Computed values

When Li2CdSnSe4 (space group I-42m) is calculated with DFT-PBEsol, the melting temperature is 742.8 K.
When CrMoN2 (space group P4/mmm) is calculated with MACE-MPA-0 (machine-learned potential), the lowest zone-center optical phonon frequency (negative if imaginary) is -167.3 1/cm.
When Lu2YSc3O9 (space group P3m1) (-1.5% (0001) biaxial strain) is calculated with DFT-r2SCAN, the cell volume per atom is 11.9 Å3/atom.
We ran DFT-PBE on HfPd5 (space group F-43m) and found that its DOS within ~0.2 eV of E_F is 0.711 states/eV per atom.